BP on MoSSe (S-Mo-Se from the bottom) in AbA Ca stacking, sites labeled bottom to top, uppercase for anions and lowercase for cations, strained to the same lattice parameter | LDA (remark: not checked against measurements) | valence band edge referenced to the upper vacuum level -5.216 eV | E$_{CBM}$ w.r.t. the vacuum above the top surface -4.506 eV